Crystal	Symmetry	Method	Computed largest gap near E$_F$ [eV]	Computed HOMO-LUMO gap [eV]
Cs$_4$HBr$_3$	Cmmm, orthorhombic	DD-RSH-CAM	5.929	5.929